Simulation summary

| crystal | symmetry | system | theory | remark | result |
|---|---|---|---|---|---|
| monoclinic ZrO2 | P21/c | Sc on Zr's site next to interstitial H, charge +1, spin 1/2, about C1 symmetry, nucleus: Zr with 7 O at 2.02 to 2.29 Å, 2.18 Å from the atom with the most spin | DD-PBE0 on HSE06 geometries | a lower, rearranged state exists | CQ(⁹¹Zr) 22.4 MHz; Voronoi spin population of the atom -0.014 electrons |
| HfZrO₄ (hafnium zirconium oxide) | Pc, No. 7 | complex formed by W incorporated on the Hf sublattice and an O vacancy defect, polar orthorhombic phase, Hf and Zr in alternate (001) planes, charge +1, spin 1/2, on the O site with 2 Hf and 2 Zr at a mean 2.19 Å, about C1 symmetry, nucleus: Zr with 6 O at 2.03 to 2.34 Å, 3.35 Å from the atom with the most spin | DFT-HSE06 | not checked against measurements; the sign means little, as η is near 1 | CQ(⁹¹Zr) -28.7 MHz; quadrupolar asymmetry parameter ηQ 1 |